When Sr$_3$LiAu$_2$Sn$_3$ (No. 155) is calculated with HSEsol+SOC (remark: doubtful: it includes the strain energy of another functional's geometry), the enthalpy of mixing ΔH$_{mix}$ from the P-6m2 end members SrLiSn and SrAuSn is 9.346 meV atom⁻¹.